First-principles data

[DFT (PBEsol)] TaSi2C3 [I-4m2]: elastic modulus C33 = 319.8 GPa, elastic modulus C44 = 79.09 GPa, Poisson's ratio (Hill) = 0.331, longitudinal sound speed in the polycrystalline material = 6.993 km/s, polycrystalline shear wave velocity = 3.516 km/s, θ_D from elastic constants = 519.0 K
[DFT (PBEsol)] Zr2TaC2N [#164]: elastic modulus C33 = 491.7 GPa, elastic modulus C44 = 218.3 GPa, Poisson's ratio (Hill) = 0.223, longitudinal sound speed in the polycrystalline material = 7.532 km/s, polycrystalline shear wave velocity = 4.498 km/s, θ_D from elastic constants = 651.0 K
[DFT-LDA] α-aluminum hydride: elastic modulus C33 = 129.7 GPa, elastic modulus C44 = 60.47 GPa, Poisson's ratio (Hill) = 0.075, longitudinal sound speed in the polycrystalline material = 8.242 km/s, polycrystalline shear wave velocity = 5.585 km/s, θ_D from elastic constants = 915.7 K
[r2SCAN meta-GGA] Li5Zr2 [#166]: elastic modulus C33 = 49.16 GPa, elastic modulus C44 = 11.73 GPa, Poisson's ratio (Hill) = 0.275, longitudinal sound speed in the polycrystalline material = 4.038 km/s, polycrystalline shear wave velocity = 2.252 km/s, θ_D from elastic constants = 274.7 K
[DFT (PBEsol)] CuAu-ordered Ga2PAs [P-4m2], -3% biaxial strain in the (001) plane: elastic modulus C33 = 147.0 GPa, elastic modulus C44 = 60.43 GPa, strain-induced change in total energy = 17.26 meV atom⁻¹, ⟨σ_∥⟩ (tension positive) = -4.305 GPa, Poisson's ratio (Hill) = 0.274, longitudinal sound speed in the polycrystalline material = 5.595 km/s
[DFT (PBEsol)] SrPd2Ge2 [#139]: elastic modulus C33 = 120.2 GPa, elastic modulus C44 = 40.73 GPa, Poisson's ratio (Hill) = 0.325, longitudinal sound speed in the polycrystalline material = 4.155 km/s, polycrystalline shear wave velocity = 2.114 km/s, θ_D from elastic constants = 262.2 K
[r2SCAN meta-GGA] TaTiCo6 [#187]: elastic modulus C33 = 486.3 GPa, elastic modulus C44 = 115.3 GPa, Poisson's ratio (Hill) = 0.286, longitudinal sound speed in the polycrystalline material = 6.321 km/s, polycrystalline shear wave velocity = 3.459 km/s, θ_D from elastic constants = 510.0 K
[DFT (PBEsol)] GaBAs2 [#115], +2.4% (001) biaxial strain: elastic modulus C33 = 156.4 GPa, elastic modulus C44 = 77.68 GPa, strain-induced change in total energy = 10.23 meV atom⁻¹, ⟨σ_∥⟩ (tension positive) = 3.794 GPa, Poisson's ratio (Hill) = 0.200, longitudinal sound speed in the polycrystalline material = 5.714 km/s